DFT results

Formula; Symmetry; System; Method; Result
Ni₆Si₂B; P6̄2m; gap: HSE06, wavelength: 193, period: 100, width: 30, height: 150; Meep, on PBEsol; "wire-grid extinction ratio at 193 nm 24.6 dB; wire-grid transmittance at 193 nm 31 %"
SrZn₅; P6/mmm; (202̄1) face; DFT (r2SCAN); work function 3.37 eV